DFT results

compound, system, method, remark, distance r(Ca–Si) to the 2 nearest Si atoms adjacent to Ca or to its site before relaxation [angstrom], spring constant for stretching between calcium and each of the 2 closest silicon atoms adjacent to it or to its initial position [eV/Å²], distance r(Ca–C) to the 4 nearest C atoms adjacent to Ca or to its site before relaxation [angstrom], spring constant for stretching between calcium and each of the 4 closest carbon atoms adjacent to it or to its initial position [eV/Å²], Ca–Si distance (3rd to 4th nearest Si among the neighbors of Ca and of its initial site) [angstrom], stretching constant k(Ca–Si) for the 3rd–4th nearest Si among atoms neighboring Ca or its starting site [eV/Å²]
zinc-blende CSi, "calcium atom occupying a carbon lattice site (Ca_C), charge +2, Ca relaxed off the site", HSE, "from a small supercell, whose images affect the defect strongly", 2.42, 11.5, 2.52, 2.0, 2.72, 6.3